GaTaAs (space group P4/nmm) was studied in r2SCAN+SOC, where its volume equals 16.9 Å³ per atom.
TiZr2HfN4 (space group Pmm2) was studied in GGA-PBEsol, where its elastic Debye temperature equals 626.9 K.
Within GGA-PBEsol, AlPt2Nb (space group P4/mmm) (remark: without LO-TO splitting) is found to have a highest zone-center phonon of 328 cm⁻¹.
HfAg2 (space group P4/nmm) (at 2.5 GPa) was studied in HSE (remark: without LO-TO splitting), where its highest zone-center phonon equals 171 cm⁻¹.
Li3Y6Al2In (space group Immm) was studied in PET-OMat-S (machine-learned potential) (remark: without LO-TO splitting), where its highest zone-center phonon equals 318 cm⁻¹.
Within PET-OMat-S (machine-learned potential), Zn2RbCsSb2 (space group P-3m1) is found to have a lowest optical phonon at the zone centre (negative if imaginary) of 33.21 cm⁻¹, a mean lattice thermal conductivity at 300 K of 1.699 W/(m K), a lattice thermal conductivity across the c axis at 300 K of 2.245 W/(m K), a lattice thermal conductivity along the c axis at 300 K of 0.606 W/(m K) and a mean lattice thermal conductivity at 300 K with a single isotope of each element of 1.727 W/(m K).
Within r²SCAN, Sn2HgMgAs4 (space group I-4) is found to have a lowest optical phonon at the zone centre (negative if imaginary) of 37.99 cm⁻¹, a mean lattice thermal conductivity at 300 K of 2.864 W/(m K), a lattice thermal conductivity across the c axis at 300 K of 3.019 W/(m K) and a mean lattice thermal conductivity at 300 K with a single isotope of each element of 2.889 W/(m K).
CuNiBa2 (space group R3m) (in the Ba2PtCu lattice) was studied in r²SCAN, where its resistivity from phonons at 300 K (in the basal plane) equals 41.55 μΩ cm, its resistivity from phonons at 300 K (along c) equals 45.78 μΩ cm, its electron-phonon coupling constant λ equals 0.386 and its electrons' mean free path at 300 K equals 5.245 nm.
In2O3 (space group Pbcn) (-0.75% uniaxial strain along [010]) was studied in sX-LDA, where its computed smallest direct gap equals 2.318 eV. Experimentally, unstrained In2O3 (cubic, Ia-3) has a band gap of 2.8 eV (direct).
Mo5RuAgAl (space group Pmm2) was studied in BEEF-vdW, where its volume equals 15.6 Å³ per atom.
Within SevenNet-0 (machine-learned potential), Cu2Sr (space group P6/mmm) is found to have a shear modulus (Hill average) of 15.13 GPa, a Young's modulus (Hill average) of 41.04 GPa, an elastic constant C11 of 74.75 GPa, an elastic constant C12 of 51.41 GPa, an elastic constant C13 of 32.96 GPa and an elastic constant C33 of 56.54 GPa.
Within GGA-PBEsol, SrMgAsH (space group P3m1) (remark: doubtful: it relaxed to a cell whose proportions differ from the given one's by over 8%) is found to have a lowest optical phonon at the zone centre (negative if imaginary) of 51.89 cm⁻¹, a mean electronic relative permittivity of 8.686 and a long-wavelength refractive index (mean over directions) of 2.947.
GaZn3ScO6 (space group R3m) was studied in r2SCAN+D3(BJ)-ATM, where its volume equals 11.4 Å³ per atom.
CsKSn2O3 (space group C2) was studied in MACE-MPA-0 (machine-learned potential), where its volume equals 26.1 Å³ per atom.
Nb4Hf (space group Fmmm) was studied in DFT-LDA, where its density of states within about 0.4 eV of the Fermi level equals 1.408 states/eV per atom.
Sc3In3Ga2N8 (space group P2/m) was studied in r²SCAN, where its volume equals 11.4 Å³ per atom.
Au4MnHf (space group P4/mmm) (at 8 GPa) was studied in MS-B86bl, where its density of states within about 0.2 eV of the Fermi level equals 0.359 states/eV per atom, its spin polarisation near the Fermi level equals 18.98 % and its largest spin moment on one atom equals 4.064 μB.
NiSc2Sb (space group Amm2) was studied in PET-OMat-S (machine-learned potential), where its volume equals 20.3 Å³ per atom.
HfCuLiBr6 (space group R3) (shear strain of +1.5% between the [1-100] and [0001] directions) was studied in rVV10 (remark: without LO-TO splitting), where its highest zone-center phonon equals 240 cm⁻¹.
Within HSE, AgNaY2Sr2Se6 (space group Amm2) is found to have a computed band gap of 2.34 eV.
Within HSE, ordered SrGa0.5Al3.5 (space group P-4m2) is found to have a density of states within about 0.2 eV of the Fermi level of 0.176 states/eV per atom.
Sc2HfTe4 (space group Cmmm) was studied in BEEF-vdW, where its volume equals 28.5 Å³ per atom.
Within DFT-LDA, TiSc2GeO7 (space group Cm) is found to have a computed band gap of 4.27 eV.
Ga3InP3As (space group Amm2) (+1% uniaxial strain parallel to [001]) was studied in HSE, where its computed smallest direct gap equals 1.665 eV, its energy relative to the unstrained cell equals 0.616 meV/atom and its uniaxial stress, positive in tension equals 0.894 GPa.
Within r²SCAN, WMoSr2O6 (space group P-1) is found to have a density of 7.263 g/cm³, a mean distance to the nearest neighbour of 2.132 Å, a lattice constant a of 5.624 Å, a lattice constant b of 5.624 Å, a lattice constant c of 5.625 Å and a mean distance from Mo to its 6 nearest neighbours of 2.017 Å.
Within rev-vdW-DF2, NiSn3Pb (space group C2221) (remark: doubtful: it includes the strain energy of another functional's geometry) is found to have a formation energy of -0.03 eV per atom.
NaYS2 (sodium yttrium sulfide) (space group P-3m1) was studied in HSE, where its formation energy equals -2.00 eV per atom.
Within HISS, NiGe (nickel germanide) (space group P4/nmm) (under biaxial strain of -4.5% in the (110) plane) is found to have a lowest optical phonon at the zone centre (negative if imaginary) of 104.3 cm⁻¹.
Within r²SCAN, Al2Ag4YGd5 (space group I4/mmm) is found to have a computed band gap of 0.00 eV.
Co5As (space group Cmmm) was studied in PBEsol+SOC, where its density of states within about 0.2 eV of the Fermi level equals 1.028 states/eV per atom, its largest spin moment on one atom equals 1.401 μB and its largest orbital moment on one atom, in size equals 0.053 μB.
BeZn2CdTe4 (space group P-42m) was studied in r²SCAN, where its volume equals 28.6 Å³ per atom.
LaSc2NS2 (space group P-3m1) was studied in HSE, where its density of states within about 0.2 eV of the Fermi level equals 0.256 states/eV per atom, its shear modulus (Hill average) equals 70.67 GPa, its Young's modulus (Hill average) equals 176.6 GPa, its elastic constant C11 equals 192.6 GPa, its elastic constant C12 equals 78.78 GPa and its elastic constant C13 equals 77.05 GPa.